Calculated properties

crystal & space group & system & method & result \\
\hline
Ta5GaB2 & Fmmm & neutral Ga vacancy, 32-atom cell & r²SCAN+D3(BJ) & DOS near E$_{F}$ (about ±0.4 eV) 0.530 states/eV per atom \\
Hf2TaSnS8 & P3m1 & - & MS0 & DOS near E$_{F}$ (about ±0.4 eV) 0.190 states/eV per atom \\
V$_{4}$Ru$_{3}$Co & P4/mmm & Fe-on-Ru substitution (8-fold site), 1 out of 12 & r²SCAN+rVV10 & DOS near E$_{F}$ (about ±0.4 eV) 0.971 states/eV per atom; spin polarization near the Fermi level 44.05 %; net spin magnetisation per cell 16.61 μ_B; maximum site-projected spin moment 2.196 μ_B \\
Pd$_{4}$Ag$_{5}$Sn$_{3}$ & P3m1 & Cd-on-Ag substitution (site 2 of 5), 1 out of 20 & r²SCAN-L & DOS near E$_{F}$ (about ±0.4 eV) 0.376 states/eV per atom \\
Pt5AlSn & P4/mmm & neutral Al-on-Sn antisite, 28-atom cell & HSE06 hybrid DFT & DOS near E$_{F}$ (about ±0.4 eV) 0.358 states/eV per atom \\
Rh$_{2}$NiZn$_{3}$ & P-3m1 & Al-on-Zn substitution (next to 1 Ni, 7 Rh and 6 Zn), 1 out of 18 & DFT-LDA & DOS near E$_{F}$ (about ±0.4 eV) 0.471 states/eV per atom \\
NbNiGe & Pnma & - & r2SCAN meta-GGA & DOS near E$_{F}$ (about ±0.4 eV) 0.591 states/eV per atom \\
Ti$_{3}$Mn$_{8}$Ga & P3m1 & Hf-on-Ti substitution (next to 12 Mn and 4 Ti), 1 out of 9 & MS-B86bl & DOS near E$_{F}$ (about ±0.4 eV) 1.068 states/eV per atom \\
rutile-type RuO$_{2}$ & - & As-on-Ru substitution, 1 out of 8 & HSE06 hybrid DFT & DOS near E$_{F}$ (about ±0.4 eV) 0.246 states/eV per atom \\
Sr$_{5}$Ca$_{2}$ & C2/c & - & DFT (PBEsol) & DOS near E$_{F}$ (about ±0.4 eV) 1.564 states/eV per atom \\
Cs$_{2}$KNiF$_{6}$ & Fm-3m & Ba-on-Cs substitution, 1 out of 8 & AM05 & DOS near E$_{F}$ (about ±0.4 eV) 0.543 states/eV per atom; spin polarization near the Fermi level 2.51 %; net spin magnetisation per cell 5.444 μ_B; maximum site-projected spin moment 1.064 μ_B \\
Nb$_{2}$WSi$_{3}$C$_{6}$ & P3m1 & As-on-C substitution (site 1 of 6), 1 out of 24 & r²SCAN+SOC & DOS near E$_{F}$ (about ±0.4 eV) 0.272 states/eV per atom \\
Sr3Ca3Sn10 & C2 & - & HISS & DOS near E$_{F}$ (about ±0.4 eV) 0.324 states/eV per atom; ΔE$_{mix}$ vs. Cmcm Sr$_{3}$Sn$_{5}$ and Cmcm Ca$_{3}$Sn$_{5}$ 13.83 meV/atom \\
InGa$_{3}$NAs$_{3}$ & Pm & - & DFT (PBEsol) & DOS near E$_{F}$ (about ±0.4 eV) 0.071 states/eV per atom \\
GeTe$_{2}$ & P-3m1 & - & DFT (PBEsol) & DOS near E$_{F}$ (about ±0.4 eV) 0.594 states/eV per atom \\
Cu3SbSe4 & P-43m & neutral Sb vacancy, 32-atom cell & rev-vdW-DF2 & DOS near E$_{F}$ (about ±0.4 eV) 0.608 states/eV per atom \\